DFT results

When PuGdCl6 (#5) is calculated with r²SCAN+rVV10, the magnitude of the spin contribution to the gadolinium magnetic moment in the presence of SOC is 6.91 μ_B, the magnitude of the spin contribution to the plutonium magnetic moment in the presence of SOC is 4.54 μ_B and the total spin moment (SOC included) is 2.11 μB per formula unit. When UPaPbS6 (#163) is calculated with r²SCAN+rVV10, the magnitude of the spin contribution to the uranium magnetic moment in the presence of SOC is 1.06 μ_B. We ran DFT-r2SCAN on Au5V (#65) and found that its magnitude of the spin contribution to the vanadium magnetic moment in the presence of SOC is 2.51 μ_B. We ran DFT-r2SCAN on RaMnPoO6 (P312) and found that its magnitude of the spin contribution to the manganese magnetic moment in the presence of SOC is 2.46 μ_B. When Hf2Co2Zn3 (C2/m) is calculated with DFT-r2SCAN, the magnitude of the spin contribution to the cobalt magnetic moment in the presence of SOC is 1.02 μ_B. When MoAcO3 (#74) is calculated with r²SCAN+U, the magnitude of the spin contribution to the molybdenum magnetic moment in the presence of SOC is 1.66 μ_B. We ran DFT-r2SCAN on Ni3Ir (Cmmm) and found that its magnitude of the spin contribution to the iridium magnetic moment in the presence of SOC is 0.36 μ_B and its total spin moment (SOC included) is 2.42 μB per formula unit. We ran DFT-r2SCAN on Hf6NiRu5 (Immm) and found that its magnitude of the spin contribution to the nickel magnetic moment in the presence of SOC is 0.73 μ_B. We ran DFT-r2SCAN on W2EuNaO8 (#82) and found that its magnitude of the spin contribution to the europium magnetic moment in the presence of SOC is 5.95 μ_B and its total spin moment (SOC included) is 5.98 μB per formula unit. We ran r²SCAN+U on Tl3Cu2PdF9 (C2) and found that its magnitude of the spin contribution to the copper magnetic moment in the presence of SOC is 0.75 μ_B and its magnitude of the spin contribution to the palladium magnetic moment in the presence of SOC is 1.33 μ_B. We ran r²SCAN+U on Pu2HBr3 (C2/m) and found that its magnitude of the spin contribution to the plutonium magnetic moment in the presence of SOC is 4.81 μ_B and its total spin moment (SOC included) is 11.70 μB per formula unit. We ran DFT-r2SCAN on Ni12VSb3 (#123) and found that its magnitude of the spin contribution to the vanadium magnetic moment in the presence of SOC is 0.24 μ_B and its total spin moment (SOC included) is 1.71 μB per formula unit.